{"compound": "hexagonal carborundum (SiC)", "space_group": "P63mc", "system": "neutral copper in an interstitial position, in-plane strain: +3.6% biaxial, plane: (0001), cell size: 32 atoms, μ_Si at the Si-rich limit", "method": "DFT-PBE", "formation energy [eV]": 5.26}
{"compound": "orthorhombic Co3NiSi8", "space_group": "Cmmm", "system": "neutral vacancy on the silicon sublattice (next to 3 Co and 1 Ni), 24-site supercell, all Δμ = 0 relative to the elemental phases", "method": "MACE-MPA-0 (machine-learned potential)", "formation energy [eV]": 1.90}
{"compound": "Hf2SSe2Te", "space_group": "P3m1", "system": "neutral S-on-Te antisite, 24-atom cell, from the pure elements", "method": "optB88-vdW", "remark": "doubtful: it includes the strain energy of another functional's geometry", "formation energy [eV]": -1.42}
{"compound": "monoclinic Co2PtPdSi4", "space_group": "Pm", "system": "neutral platinum antisite on the cobalt site (next to 2 Co, 2 Pd and 6 Si), 32-site supercell, all Δμ = 0 relative to the elemental phases", "method": "DFT-r2SCAN", "remark": "doubtful: it includes the strain energy of another functional's geometry", "formation energy [eV]": -0.36}